Compound  Symmetry  Functional  Result
La₂MgPd₃Ga₄  P4̄m2  r2SCAN meta-GGA  4s orbital population per Ga atom (occupied states) 1.2; occupied Ga 4s band center relative to the Fermi level -6.32 eV; 4p orbital population per Ga atom (occupied states) 2.2; occupied Ga 4p band center relative to the Fermi level -2.29 eV
Na₄Pa₃NbN₈  R3̄m  r2SCAN meta-GGA  6d orbital population per Pa atom (occupied states) 1.9; protactinium 6d band centre (filled states only, valence band top at zero) -3.03 eV; 5f orbital population per Pa atom (occupied states) 1.6; protactinium 5f band centre (filled states only, valence band top at zero) -1.67 eV; 4d orbital population per Nb atom (occupied states) 3.0; niobium 4d band centre (filled states only, valence band top at zero) -3.08 eV